First-principles data

a photodiode's simulation (drift-diffusion, with HSE06's gap and carriers and r2SCAN+rVV10's spectrum) predicts that YInSe3 in R3m has a photodiode 3 dB bandwidth of 8.45 GHz, a bandwidth-efficiency product of 2.16 GHz, a saturation photocurrent density of 2898.8 A/cm² and a quantum efficiency at a wavelength of 850 nm of 26 %.
r2SCAN+rVV10 gives AgCdF3 in Pnma a magnetic moment per atom of 0.00 Bohr magnetons per atom.
r²SCAN predicts that Ca4MnO5 in R-3m has a largest atomic magnetic moment of 4.27 μB, a saturation magnetic polarisation Js of 0.00 T and an E(lowest non-FM order) − E(FM) of -10 meV per magnetic atom.
r2SCAN+U predicts that BaAg2MnV2O8 in P-3 has a shear modulus of elasticity of 30 GPa and a Young's modulus (Y) of 81 GPa.
r²SCAN gives Ba8Zr3Sb4O24 in I4/mmm an E_form of -2.86 eV per atom.
r²SCAN gives Sc2(SO4)3 (scandium(III) sulfate) in R-3c an E_form of -2.25 eV per atom. In experiments on Sc2(SO4)3 (R-3), the formation enthalpy is -881 kcal/mol, or -2.247 eV/atom (298 K, solution calorimetry).
AMSET without the carriers' screening of phonons (r2SCAN's bands fitted to HSE06's, without spin-orbit coupling) gives CuGa3P2Se2 in P-4m2 (temperature: 600, bands: hse06, carriers: holes, doping: 19) a hole mobility at 600 K (AMSET) of 30 cm²/(V s), a hole mobility μh at 600 K along the second-highest-mobility axis (AMSET) of 37 cm²/(V s), a relative contribution of polar optical phonons to hole scattering in the pure crystal at 600 K of 92 %, a Fröhlich scattering rate for holes in the pristine material at 600 K of 71.4 per ps, a hole mobility at p = 10¹⁹ cm⁻³ and 600 K (AMSET) of 21 cm²/(V s) and a p-type conductivity at p = 10¹⁹ cm⁻³ and 600 K (AMSET) of 33 S/cm.
r²SCAN predicts that alpha2-Au3Zn has a shear modulus of elasticity of 35 GPa and a Young's modulus (Y) of 96 GPa.
r²SCAN predicts that AlSiO3 in P-31m has a lattice thermal conductivity along the a axis at 300 K from the Boltzmann transport equation with r2SCAN of 68.68 W/m-K, a b-axis lattice thermal conductivity at 300 K from the Boltzmann transport equation with r2SCAN of 68.68 W/m-K, a κL along c at 300 K (r2SCAN-BTE) of 45.72 W/m-K, a κ-weighted median phonon MFP (r2SCAN, BTE, 300 K) of 140.1 nm, an isotropic average of the lattice thermal conductivity tensor at 300 K without isotopic disorder (phonon Boltzmann equation, r2SCAN meta-GGA) of 61.37 W/m-K and a four-phonon (4ph) share of scattering among the phonons responsible for heat transport at 300 K from the Peierls–Boltzmann equation in r2SCAN of 2.0 %.
DD-r2SCANH with spin-orbit coupling gives Bi4O5I2 in P2_1/c a minimum direct energy gap less the fundamental gap with the dielectric-dependent hybrid DD-r²SCANH of 0.18 eV.
HSE gives InAsS4 in P2/m a theoretical VBM–CBM gap of 0.00 eV.
HSEsol gives Sr2CdO2Cl2 in C2/m (remark: without LO-TO splitting) a highest optical phonon frequency at Γ of 597 cm⁻¹.